DFT results

## BaCaHf2O6 (I-42m)
MACE-MPA-0 (machine-learned potential) results
cell volume per atom: 14 Å³/atom

## Ni5Li4Ga (P4/m), (110) surface, 8.8 Å film
PBE results
average nearest-neighbor distance: 2.444 Å
slab thickness between the outermost nuclei: 8.585 Å
shortest interatomic distance d_min: 2.377 Å

## Ga2AlN3 (P3m1), S substituting for N (S(N)) (next to 4 Ga), biaxially strained by +4.5% in the (0001) plane ({111} in cubic notation), substituted fraction 1/12
PBEsol results
cell parameter a: 3.294 Å
c lattice constant: 7.766 Å
mean dopant-site bond length (CN = 4): 2.306 Å
change in cell volume per atom: 2.416 %

## ScAgP2S6 (P-31c), Ca substituting for Sc (Ca(Sc)), substitution level 1/4
PBEsol results
calculated widest gap in the density of states around E_F: 1.610 eV
calculated HOMO-LUMO energy gap ΔE_HL: 0.000 eV